r²SCAN+rVV10 predicts that a short-circuited RhAl/KNbO<sub>3</sub>/RhAl (001) heterostructure with Rh-terminated RhAl and with KNbO<sub>3</sub> in the tetragonal P4mm phase (16 cation planes thick, ending in NbO2 below and KO above, CsCl-type RhAl strained to fit the film, abrupt single-domain model, polarized toward the top interface, reached by spontaneous reversal from the opposite polarity, at the interface that the polarization points away from) (remark: not checked against measurements; the electrode is strained by up to 5.6%) has an areal density of contacts from the film's O to the electrode's Rh of 12.7 per nm², a shortest length of contacts from the film's O to the electrode's Rh of 2.11 Å, a mean length of contacts from the film's O to the electrode's Rh of 2.11 Å, an areal density of contacts from the film's Nb to the electrode's Rh of 25.4 per nm², a shortest length of contacts from the film's Nb to the electrode's Rh of 2.95 Å and a mean length of contacts from the film's Nb to the electrode's Rh of 2.95 Å.